| compound | case | method | separation between the erbium atom and each of its 4 nearest carbon atoms [Å] | spring constant along the Er–C axis for each of the 4 nearest C atoms [eV/Å²] |
|---|---|---|---|---|
| cubic diamond (C) | substitutional erbium impurity, defect charge of -1 | r2SCAN meta-GGA | 1.98 | 32.7 |